Computed values

When an H atom (neighbours Ga at 1.72 Å (which has 4 O), In at 1.93 Å (5 O); nearest O at 2.41 and 2.50 Å) at an O vacancy holding two H (charge +2; as one H on metal and a hydroxyl; the missing O was bonded to 2 In and 2 Ga; nearest metals Ga at 1.8 Å, In at 2.0 Å, Ga at 2.4 Å, In at 2.6 Å and In at 3.7 Å) in amorphous InGaZnO4 (cooled at 270 K/ps) is calculated with LAK on r2SCAN geometries (remark: such values missed their lab check, which had only other elements; a learned potential made the glass), the nuclear quadrupole coupling constant C_Q of ²H is 0.079 MHz and the asymmetry parameter η of the electric field gradient tensor is 0.06.

We ran HSE06 on r2SCAN geometries on an H atom (neighbours In at 1.89 Å (which has 4 O), Zn at 1.99 Å (3 O), In at 2.40 Å (4 O); nearest O at 2.62 and 2.67 Å) at an O vacancy holding one H (charge +1; as H on metal; the missing O was bonded to 2 In and 2 Zn; nearest metals Zn at 2.0 Å, In at 2.2 Å, Zn at 2.2 Å, In at 2.3 Å and Ga at 3.7 Å) in amorphous phase of In-Ga-Zn-O with 5:1:6 cation stoichiometry (remark: such values missed their lab check, which had only other elements; a learned potential made the glass) and found that its nuclear quadrupole coupling constant C_Q of ²H is 0.036 MHz and its asymmetry parameter η of the electric field gradient tensor is 0.63.

When an H atom (neighbours In at 1.93 Å (which has 4 O), In at 1.97 Å (4 O); nearest O at 2.88 and 2.90 Å) at an O vacancy holding two H (charge +2; as one H on metal and a hydroxyl; the missing O was bonded to 3 In and 1 Zn; nearest metals In at 1.9 Å, In at 2.3 Å, Zn at 2.6 Å, In at 2.8 Å and In at 3.4 Å) in amorphous phase of In-Ga-Zn-O with 10:1:1 cation stoichiometry is calculated with r2SCAN meta-GGA (remark: such values missed their lab check, which had only other elements; a learned potential made the glass), the nuclear quadrupole coupling constant C_Q of ²H is 0.051 MHz and the asymmetry parameter η of the electric field gradient tensor is 0.15.

When an H atom (neighbours Zn at 1.67 Å (which has 3 O), In at 1.81 Å (5 O); nearest O at 2.48 and 2.57 Å) at interstitial H (charge -1; as H on metal; nearest metals Zn at 1.7 Å, In at 1.8 Å, Ga at 2.8 Å, In at 3.2 Å and Zn at 3.2 Å) in amorphous phase of In-Ga-Zn-O with 1:3:2 cation stoichiometry is calculated with r2SCAN meta-GGA (remark: such values missed their lab check, which had only other elements; a learned potential made the glass; the structure isn't a minimum in HSE06; usually not the lowest form at this charge), the nuclear quadrupole coupling constant C_Q of ²H is 0.064 MHz and the asymmetry parameter η of the electric field gradient tensor is 0.47.

When an H atom (of a hydroxyl; nearest O at 1.007 and 1.53 Å; its O has Zn at 2.01 Å (which has 5 O), Zn at 2.04 Å (4 O), Zn at 2.08 Å (5 O)) at interstitial H (charge +1; as a hydroxyl; nearest metals Zn at 2.3 Å, Zn at 2.3 Å, Zn at 2.5 Å, In at 2.6 Å and In at 2.7 Å) in amorphous phase of In-Ga-Zn-O with 3:1:2 cation stoichiometry is calculated with HSE06 on r2SCAN geometries (remark: such values missed their lab check, which had only other elements; a learned potential made the glass), the nuclear quadrupole coupling constant C_Q of ²H is 0.171 MHz and the asymmetry parameter η of the electric field gradient tensor is 0.06.

We ran r2SCAN meta-GGA on an H atom (neighbours Zn at 1.66 Å (which has 3 O), Zn at 1.83 Å (4 O); nearest O at 2.42 and 2.60 Å) at interstitial H (charge -1; as H on metal; nearest metals Zn at 1.7 Å, Zn at 1.8 Å, Ga at 2.2 Å, Zn at 2.9 Å and Zn at 3.1 Å) in amorphous phase of In-Ga-Zn-O with 1:1:2 cation stoichiometry (remark: such values missed their lab check, which had only other elements; a learned potential made the glass; usually not the lowest form at this charge; includes a lasting rearrangement of the glass) and found that its nuclear quadrupole coupling constant C_Q of ²H is 0.032 MHz and its asymmetry parameter η of the electric field gradient tensor is 0.78.

We ran LAK on r2SCAN geometries on an H atom (of a hydroxyl; nearest O at 1.009 and 1.60 Å; its O has Zn at 1.97 Å (which has 4 O), Ga at 2.18 Å (5 O), In at 2.26 Å (6 O)) at interstitial H (charge -1; as a hydroxyl; nearest metals Ga at 2.4 Å, Zn at 2.5 Å, Zn at 2.5 Å, In at 2.5 Å and Zn at 2.6 Å) in amorphous In-Ga-Zn oxide (In:Ga:Zn = 2:1:3) (remark: such values missed their lab check, which had only other elements; a learned potential made the glass; it may ionize in a larger cell; metals trap two of the electrons, and in HSE06 such forms are almost never as stable as charge +1; includes a lasting rearrangement of the glass) and found that its nuclear quadrupole coupling constant C_Q of ²H is 0.163 MHz and its asymmetry parameter η of the electric field gradient tensor is 0.07.

When an H atom (of a hydroxyl; nearest O at 1.012 and 1.59 Å; its O has In at 2.20 Å (which has 5 O), In at 2.23 Å (6 O), In at 2.25 Å (6 O)) at an O vacancy holding two H (charge +2; as one H on metal and a hydroxyl; the missing O was bonded to 4 In; nearest metals In at 2.1 Å, In at 2.2 Å, In at 2.3 Å, In at 2.6 Å and In at 3.6 Å) in amorphous indium gallium oxide with an atomic In:Ga ratio of 2:1 is calculated with r2SCAN meta-GGA (remark: such values missed their lab check, which had only other elements; a learned potential made the glass), the nuclear quadrupole coupling constant C_Q of ²H is 0.168 MHz and the asymmetry parameter η of the electric field gradient tensor is 0.09.

When an H atom (neighbours Ga at 1.53 Å (which has 3 O); nearest O at 2.46 and 2.48 Å) at interstitial H (charge -1; as H on metal; nearest metals Ga at 1.5 Å, Ga at 2.3 Å, Zn at 2.5 Å, Zn at 3.0 Å and Ga at 3.1 Å) in amorphous phase of In-Ga-Zn-O with 1:1:4 cation stoichiometry is calculated with LAK on r2SCAN geometries (remark: such values missed their lab check, which had only other elements; a learned potential made the glass; usually not the lowest form at this charge), the nuclear quadrupole coupling constant C_Q of ²H is 0.087 MHz and the asymmetry parameter η of the electric field gradient tensor is 0.07.

We ran HSE06 on r2SCAN geometries on an H atom (neighbours In at 1.79 Å (which has 5 O), Ga at 1.84 Å (4 O); nearest O at 2.37 and 2.44 Å) at interstitial H (charge -1; as H on metal; nearest metals In at 1.8 Å, Ga at 1.8 Å, In at 3.1 Å, Ga at 3.1 Å and In at 3.4 Å) in amorphous phase of In-Ga-Zn-O with 3:1:1 cation stoichiometry (remark: such values missed their lab check, which had only other elements; a learned potential made the glass; usually not the lowest form at this charge) and found that its nuclear quadrupole coupling constant C_Q of ²H is 0.058 MHz and its asymmetry parameter η of the electric field gradient tensor is 0.45.

When an H atom (neighbours In at 1.87 Å (which has 4 O), In at 1.89 Å (4 O); nearest O at 2.31 and 2.34 Å) at an O vacancy holding one H (charge -1; as H on metal; the missing O was bonded to 3 In and 1 Ga; nearest metals Ga at 1.6 Å, In at 1.7 Å, In at 2.3 Å, In at 2.5 Å and Ga at 3.7 Å) in amorphous phase of In-Ga-Zn-O with 3:2:1 cation stoichiometry is calculated with r2SCAN meta-GGA (remark: such values missed their lab check, which had only other elements; a learned potential made the glass; it may ionize in a larger cell; metals trap two of the electrons, and in HSE06 such forms are almost never as stable as charge +1), the nuclear quadrupole coupling constant C_Q of ²H is 0.065 MHz and the asymmetry parameter η of the electric field gradient tensor is 0.08.

When an H atom (of a hydroxyl; nearest O at 0.975 and 1.88 Å; its O has Zn at 1.95 Å (which has 3 O), Zn at 1.98 Å (4 O), Zn at 2.26 Å (5 O)) at an O vacancy holding two H (charge +2; as one H on metal and a hydroxyl; the missing O was bonded to 2 Ga and 1 Zn; nearest metals Ga at 1.7 Å, Ga at 2.1 Å, Zn at 2.2 Å, Zn at 3.3 Å and Zn at 3.5 Å) in amorphous gallium zinc oxide with an atomic Ga:Zn ratio of 1:1 is calculated with LAK on r2SCAN geometries (remark: such values missed their lab check, which had only other elements; a learned potential made the glass), the nuclear quadrupole coupling constant C_Q of ²H is 0.259 MHz and the asymmetry parameter η of the electric field gradient tensor is 0.03.

We ran r2SCAN meta-GGA on an H atom (of a hydroxyl; nearest O at 1.003 and 1.64 Å; its O has In at 2.11 Å (which has 6 O), Zn at 2.17 Å (5 O), In at 2.27 Å (6 O)) at interstitial H (charge -1; as a hydroxyl; nearest metals In at 2.6 Å, In at 2.8 Å, Zn at 2.8 Å, In at 2.9 Å and Zn at 3.0 Å) in amorphous In-Ga-Zn oxide (In:Ga:Zn = 4:2:3) (remark: such values missed their lab check, which had only other elements; a learned potential made the glass; it may ionize in a larger cell; metals trap two of the electrons, and in HSE06 such forms are almost never as stable as charge +1) and found that its nuclear quadrupole coupling constant C_Q of ²H is 0.189 MHz and its asymmetry parameter η of the electric field gradient tensor is 0.04.

When an H atom (of a hydroxyl; nearest O at 0.972 and 2.19 Å; its O has Ga at 1.86 Å (which has 4 O), Zn at 2.15 Å (4 O)) at interstitial H (charge -1; as a hydroxyl; nearest metals Ga at 2.3 Å, Zn at 2.8 Å, Ga at 3.0 Å, Ga at 3.1 Å and Ga at 3.1 Å) in amorphous gallium zinc oxide with an atomic Ga:Zn ratio of 5:1 is calculated with r2SCAN meta-GGA (remark: such values missed their lab check, which had only other elements; a learned potential made the glass; metals trap two of the electrons, and in HSE06 such forms are almost never as stable as charge +1), the nuclear quadrupole coupling constant C_Q of ²H is 0.279 MHz and the asymmetry parameter η of the electric field gradient tensor is 0.06.

When an H atom (neighbours Zn at 1.70 Å (which has 3 O), In at 1.81 Å (5 O), In at 2.44 Å (5 O); nearest O at 2.39 and 2.44 Å) at interstitial H (charge -1; as H on metal; nearest metals Zn at 1.7 Å, In at 1.8 Å, In at 2.4 Å, In at 3.1 Å and Zn at 3.6 Å) in amorphous In-Ga-Zn oxide (In:Ga:Zn = 2:1:2) is calculated with LAK on r2SCAN geometries (remark: such values missed their lab check, which had only other elements; a learned potential made the glass; usually not the lowest form at this charge), the nuclear quadrupole coupling constant C_Q of ²H is 0.063 MHz and the asymmetry parameter η of the electric field gradient tensor is 0.50.

We ran LAK on r2SCAN geometries on an H atom (neighbours In at 1.88 Å (which has 4 O), In at 2.26 Å (5 O); nearest O at 2.74 and 2.85 Å) at an O vacancy holding two H (charge +2; as one H on metal and a hydroxyl; the missing O was bonded to 4 In; nearest metals In at 2.0 Å, In at 2.3 Å, In at 2.4 Å, In at 2.7 Å and In at 3.6 Å) in amorphous In-Ga-Zn oxide (In:Ga:Zn = 2:1:1) (remark: such values missed their lab check, which had only other elements; a learned potential made the glass) and found that its nuclear quadrupole coupling constant C_Q of ²H is 0.042 MHz and its asymmetry parameter η of the electric field gradient tensor is 0.35.